Calculated properties

Formula	Symmetry	System	Theory	Remark	Result
α-quartz silica	P3₂21	O-H pair (Oᵢ–Hᵢ), charge +1, C1 symmetry, local vibrational mode: the 2nd highest of 3, a bend or wag of H across its bond to O	RPBE at r2SCAN's lattice	-	ω_harm 1460 cm^-1
otherwise hydrogen-saturated 2×1 silicon (001) surface	-	band of the umbrella of SiH3 bonded to Ge (one mode per cell) at the reacting site after the step SiH3Cl(g) → SiH3* + Cl* (at the two atoms of one dimer (bare Ge and bare Ge)), computational cell 2.4 nm² in area	r2SCAN+rVV10	the product may have lower forms	harmonic vibrational wavenumber ν̃ 849 cm^-1; vibrational wavenumber in the harmonic approximation with hydrogen exchanged for deuterium 629 cm^-1